{"compound": "the reaction Rh(acac)2* + H* → Rh(acac)* + Hacac* on Al/Rh-terminated RhAl(110)", "system": "Hacac: acetylacetone (enol), acac: acetylacetonate", "method": "harmonic transition-state theory on rev-vdW-DF2", "remark": "this method missed its lab check on barriers; the barrier may be far too high, as the path may not begin at the reactant's lowest pose; only an estimate, as no saddle converged", "log10 of the forward rate constant in s⁻¹ at 200 °C, per site at unit coverages": -4.2, "log10 of the forward rate constant in s⁻¹ at 300 °C, per site at unit coverages": -1.1, "log10 of the forward rate constant in s⁻¹ at 400 °C, per site at unit coverages": 1.1, "log10 of the reverse rate coefficient in s⁻¹ per surface site at 300 °C, for unit coverages of the reacting species": 1.1}
{"compound": "Si3H8 on the hydroxylated (0001) face of alpha-phase Al2O3 bearing 15.3 bridging OH nm⁻²", "system": "coverage 0.73 × 10¹⁴ cm⁻², molecular state", "method": "r2SCAN+rVV10", "surface preparation energy (distortion to the adsorption geometry) [eV]": 0.01, "molecular deformation energy on adsorption [eV]": 0.06, "adsorbate-surface interaction energy E_int at the adsorbed geometry [eV]": -0.55, "nonlocal correlation contribution to the adsorption energy (dispersion) [eV]": -0.32}
{"compound": "S at the coincidence interface of Mo(110) with Al-terminated α-Al2O3(0001)", "system": "one solute atom per 0.77 nm², matched at 11:4 surface cells, rotated by 7.1°, Al2O3 strained by 2.4% and -3.9%", "method": "GGA-PBEsol", "remark": "not checked against measurements; an idealized interface, with no sites tried inside the Al2O3; the cell's two interfaces act on each other across the thin layer", "min E_seg vs. substitutional solute in bulk Mo (E_seg < 0: segregation favored) [eV]": -2.40}
{"compound": "monoclinic HfO2", "space_group": "P21/c", "system": "O interstitial (O_i), charge +2, atom: O with 2 O at 1.47 to 1.51 Å and 2 Hf at 2.27 to 2.60 Å, part of the defect", "method": "r2SCAN ΔSCF", "remark": "such values missed their lab check", "O 1s initial-state CLS vs. site-averaged O in the defect-free host [eV]": 6.15}
{"compound": "amorphous InGaZnO4 quenched at 3 K/ps", "system": "O atom (bonded to 2 In and 2 Zn at 1.90 to 2.21 Å), no defects, quench #7", "method": "HSE06 on r2SCAN geometries", "remark": "such values missed their lab check; a learned potential made the glass", "¹⁷O quadrupolar coupling constant C_Q [MHz]": -2.87}
{"compound": "gaseous Pt(CO)4⁻", "system": "doublet, in loosely held pieces, anion of: tetracarbonylplatinum", "method": "ωB97X-D3(BJ)", "minimum interatomic separation between Pt and C [Å]": 1.905}
{"compound": "gaseous Mo(NtBu)H", "system": "name: (tert-butylimido)hydridomolybdenum", "method": "ωB97M-V//ωB97X-D3(BJ)", "spin degeneracy of the electronic ground state": 4}
{"compound": "cadmium-doped tetragonal ZrO2 (space group P42/nmc) with Cd on 9.38% of its cation sites and compensating vacancies on 4.69% of its O sites", "system": "fully relaxed, single Zr29Cd3O61 SQS", "method": "r²SCAN", "remark": "the same calculation in r2SCAN+rVV10 missed its lab check; the polar phase is strongly distorted; the tetragonal cell is distorted, and is tetragonal only on average", "energy difference from the polar Pca2_1 phase, E − E(Pca2_1) [meV per formula unit]": -53.5}
{"compound": "amorphous In-Ga-Zn-O (In:Ga:Zn = 5:1:3)", "system": "O atom (bonded to 3 In and 1 Zn at 1.93 to 2.28 Å) (the higher in coupling of 2 such), no defects, quench #1", "method": "r²SCAN", "remark": "such values missed their lab check; a learned potential made the glass", "¹⁷O quadrupolar coupling constant C_Q [MHz]": 1.99, "EFG tensor asymmetry": 0.88}
{"compound": "hydroxylated α-cristobalite SiO2(101) (single silanols, 4.9 OH/nm²)", "system": "reaction O-SiH2(NEt2)* + NH2 → O-SiH2(NEtCHMe)* + NH3 (hydrogen abstraction by a radical; following O-H* + SiH2(NEt2)2 → O-SiH2(NEt2)* + HNEt2; the grafted Si is bonded to one O of the surface), slab area 1.63 nm² per cell", "method": "r2SCAN+rVV10", "ZPE correction to the activation energy relative to the adsorbed state [eV]": -0.08, "zero-point correction to ETS − E(separated reactants) [eV]": -0.03, "zero-point energy correction to the reaction energy (separated reactants to separated products) [eV]": 0.03}
{"compound": "bare Mo(110) surface", "system": "Si atom (in SiH3; bonded to 3 H, and to 3 Mo of the surface) of the adsorbed product of the step SiH3(NiPr2) → SiH3* + NiPr2*, θ = 0.89 nm⁻²", "method": "PBEsol ΔSCF on r2SCAN+rVV10 geometries", "remark": "not checked against measurements; the product may have lower forms", "Si 2p3/2 core-level shift with respect to gaseous SiH3(NiPr2) (its Si bound to 3 H and N) after addition of the adsorbate-free surface work function [eV]": -1.84}
{"compound": "the gas-phase dissociative electron attachment e⁻ + Fe(OH)2 → Fe(OH)⁻ + OH", "method": "ωB97M-V//ωB97X-D3(BJ)", "remark": "not checked against measurements", "thermochemical threshold at 0 K [eV]": 3.36}
{"compound": "HO2⁻-mediated Ge–Ge bond oxidation of the Ge model cluster Ge(GeH3)2F–GeH3 in water", "system": "3 additional explicit water molecules, 1 M etchant, stepwise oxidation", "method": "ωB97M-V/C-PCM//B3LYP-D4", "remark": "this method missed its lab check", "G(reactant complex) − G(separated reactants) at 25 °C [kJ/mol]": 12.4, "G_rel of the intermediate (adduct, 25 °C, separated reactants as reference) [kJ/mol]": -18.9, "ΔG(isolated reactants → TS2) at 25 °C (Ge-O forms while Ge-Ge and O-O break in TS2) [kJ/mol]": 65.7, "Gibbs energy ΔG of the post-reactive complex relative to the reactants at infinite separation (25 °C) [kJ/mol]": -379.2}
{"compound": "clean copper (111) surface", "system": "ordered monolayer of the phosphonic acid C12H24F3O3P (R-PO(OH)2 → RPO3H* + ½ H2, R = 12,12,12-trifluorododecyl)", "method": "BEEF-vdW on rev-vdW-DF2 geometries", "remark": "not checked against measurements; a small difference, which magnifies errors", "differential reaction energy per molecule from 3.04 to 3.64 molecules/nm² (negative = favorable) [eV]": -1.1, "differential reaction energy per molecule from 3.64 to 4.55 molecules/nm² (negative = favorable) [eV]": -1.9}
{"compound": "GaN", "system": "Mn incorporated on the Ga sublattice (Mn_Ga), charge -1, spin 5/2, about C3v symmetry, nucleus: Ga with 4 N at 1.95 Å, 5.18 Å from the atom with the most spin", "method": "DD-PBE0 on HSE06 geometries", "⁶⁹Ga quadrupolar coupling constant CQ [MHz]": -1.46, "Voronoi spin population of the atom [electrons]": 0.002}
{"compound": "initially bare Ir(111), after adsorbing 15.7 S per nm²", "system": "0.76 nm² cell", "method": "r2SCAN+rVV10", "remark": "a rebuilt layer, which a real surface needn't reach; this method missed its lab check on level shifts", "φ [eV]": 5.53, "work function change relative to the unmodified surface [eV]": -0.12}
{"compound": "(0001)-oriented β-Si3N4 covered by NH2 and NH species at respective areal densities of 6.0 and 6.0 per nm²", "system": "etch step (*N)2SiF2 + HCOOH(g) → (*N)SiF2(OCHO) + *NH (HCOOH breaking the Si-N back bond; once the site has reacted with 1 HF; the site also has a dative bond to *NH2), supercell cross-section 1.50 nm²", "method": "transition-state theory on HSE06-D3(BJ)//r2SCAN+rVV10 with a ωB97M-V cluster correction", "remark": "r2SCAN+rVV10 missed its lab check on barriers", "log10 of the reaction rate per free site in s⁻¹ from the gas phase at 1 Torr and 250 °C": -25.4, "log10 of the reaction rate per free site in s⁻¹ from the gas phase at 1 Torr and 600 °C": -15.4, "log₁₀[k(25 °C)/s⁻¹] for reaction from the adsorbed complex": -44.4, "log₁₀[k(250 °C)/s⁻¹] for reaction from the adsorbed complex": -20.6, "log₁₀[k(600 °C)/s⁻¹] for reaction from the adsorbed complex": -7.9}
{"compound": "wurtzite GaN with 8.33% Zn on the cation sublattice and 8.33% O on the anion sublattice", "system": "fully relaxed, single Ga44Zn4N44O4 SQS", "method": "GGA-PBEsol", "remark": "the same calculation in r2SCAN+rVV10 missed its lab check", "high-frequency dielectric constant perpendicular to the c axis": 5.80, "ε∞ parallel to c": 5.99}
{"compound": "an O vacancy holding one H in amorphous In-Ga-Zn oxide (In:Ga:Zn = 1:1:2)", "system": "mean over sites", "method": "DD-PBE0 + transition-state theory with r2SCAN prefactors", "remark": "a learned potential made the glass; not checked against measurements", "log10 rate constant (s⁻¹) at 100 °C for transfer of H from metal to oxygen forming OH, lowest-barrier path, charge state +1": -2.7, "log10 rate constant (s⁻¹) at 250 °C for transfer of H from metal to oxygen forming OH, lowest-barrier path, charge state +1": 1.8, "log10 rate constant (s⁻¹) at 400 °C for transfer of H from metal to oxygen forming OH, lowest-barrier path, charge state +1": 4.4}
{"compound": "homogeneous gas reaction of MoCl4 with N2O yielding MoOCl4 and N2 by transfer of an oxygen atom", "method": "r2SCAN-D4//ωB97X-D3(BJ)", "remark": "the same calculation in ωB97M-V missed its lab check on transition metals' reaction enthalpies", "enthalpy of reaction at 298 K [kJ/mol]": -269.4}
{"compound": "short-circuited TiC(111)/wz-AlN(0001)/TiC(111) heterostructure with each electrode terminated by its C plane", "system": "8 cation layers thick, rock-salt TiC strained to match the film, abrupt interfaces, single domain", "method": "HSE06 band edges on the r2SCAN+rVV10 line-up", "remark": "this method missed its lab check", "electron injection barrier at the electrode from which the polarization points away [eV]": 1.45, "electron injection barrier at the electrode to which the polarization points [eV]": 4.17, "φBp at the interface where P points from the electrode into the film [eV]": 4.28, "EF − EV at the interface that the polarisation points towards [eV]": 1.57}
{"compound": "polar orthorhombic (Pca21) ZrO2 with Ti on 6.25% of the cation sites", "system": "(111) film at +2% biaxial strain, one quasi-random Zr30Ti2O64 cell, uniform polarization reversal with the polar and spacer layers swapping roles", "method": "GGA-PBEsol", "remark": "the same calculation in r2SCAN+rVV10 missed its lab check; real films switch at far lower fields", "intrinsic Ec from the steepest slope of the path (forward) [MV/cm]": 6.4, "intrinsic Ec from the steepest slope of the path (backward) [MV/cm]": 6.5}
{"compound": "supported Rh_2 cluster on bare ZrN(100)", "system": "most favorable adsorption geometry found, cluster unreacted with the surface", "method": "GGA-PBEsol", "remark": "the same calculation in r2SCAN+rVV10 missed its lab check", "binding energy per atom relative to isolated adatoms (positive = bound) [eV]": 0.32, "energy to remove one atom from the cluster as an isolated adatom [eV]": 0.65, "formation energy per atom relative to the bulk metal [eV]": 1.12, "binding energy per atom relative to free atoms (positive = bound) [eV]": 5.56}
{"compound": "rutile SnO2", "space_group": "P42/mnm", "system": "In on Sn's site next to interstitial H, in its lowest form at each charge", "method": "HSEsol", "remark": "not checked against measurements", "relaxation volume in charge state 0 [Å3]": 5.7, "dE_f/dε for biaxial strain in the (001) plane, tension positive, q = 0 [meV/%]": -100, "strain derivative of the defect formation energy for uniaxial stress along [100] (tensile strain positive), charge state 0, minimum over defect orientations [meV/%]": -47, "dE_f/dε for uniaxial stress ∥ [100] (ε > 0 in tension, q = 0, max. over orientations) [meV/%]": 8}
{"compound": "*CH3OH → *CH2OH + *H on Rh(111) predosed with chlorine to 7.0 atoms nm⁻²", "system": "cell cross-section 1.01 nm^2", "method": "rev-vdW-DF2", "remark": "not checked against measurements", "ΔEr (each adsorbed species calculated separately) [eV]": 0.47}
{"compound": "epsilon-CoSi", "system": "C incorporated on the Si sublattice (C_Si)", "method": "GGA-PBEsol", "remark": "not checked against measurements", "hydrostatic strain-induced shift in formation energy at ΔV/V = -1.5% [meV]": -88, "hydrostatic strain-induced shift in formation energy at ΔV/V = +1.5% [meV]": 71, "change in defect formation energy at -2% biaxial strain in the (001) plane [meV]": -216, "change in defect formation energy at +2% biaxial strain in the (001) plane [meV]": 55, "change in defect formation energy at -1% strain under uniaxial stress along [100] [meV]": -32, "change in defect formation energy at +1% strain under uniaxial stress along [100] [meV]": 16}
{"compound": "amorphous form of Ga2O3", "system": "O atom (bonded to 3 Ga at 1.86 to 1.89 Å), no defects, quench #4", "method": "r²SCAN", "remark": "such values missed their lab check; a learned potential made the glass", "¹⁷O quadrupolar coupling constant C_Q [MHz]": 5.71, "EFG tensor asymmetry": 0.31}
{"compound": "tetragonal (P42/nmc) Hf0.5Zr0.5O2 doped with 18.8 at.% Ti (cation basis)", "system": "fully relaxed, single Hf13Zr13Ti6O64 SQS", "method": "r²SCAN", "remark": "the same calculation in r2SCAN+rVV10 missed its lab check; the tetragonal cell is distorted, and is tetragonal only on average", "energy difference from the polar Pca2_1 phase, E − E(Pca2_1) [meV per formula unit]": 6.1}
{"compound": "an isolated pair of neutral Li and As atoms", "system": "lowest electronic state found, spin-unrestricted", "method": "scalar-relativistic Hartree-Fock", "remark": "unlike r2SCAN's", "difference between the numbers of majority- and minority-spin electrons at 1.4 Å": 2}
{"compound": "the reaction CH3C(CH2)(CH3)N* → CH3C(CH2)CH3* + N* on Mo/N-terminated β-Mo2N(001)", "method": "r2SCAN+rVV10//rev-vdW-DF2", "remark": "not checked against measurements", "ΔEr (each adsorbed species calculated separately) [eV]": -0.46}
{"compound": "Sn adatom on free-standing 1H-MoS2 monolayer with a θ = 21.8° 5-7 tilt GB featuring Mo-Mo bonds", "system": "adatom binding site, substrate supercell of 120 atoms", "method": "HSE06+rVV10 on r2SCAN+rVV10 geometries", "remark": "the cell has a second, opposite boundary", "E_HOMO − E_vac (atom side) [eV]": -5.65, "E_LUMO vs. vacuum level on the side with the atom [eV]": -4.95}
{"compound": "N on Mo's site in free-standing monolayer MoSi2N4", "method": "rev-vdW-DF2", "remark": "such values missed their lab check", "double acceptor level (2-/-) above Ev [eV]": 2.16, "double acceptor level (2-/-) below Ec [eV]": -0.39, "Fermi-level position of the -1/-2 charge-state transition, with the vacuum level as zero [eV]": -3.42}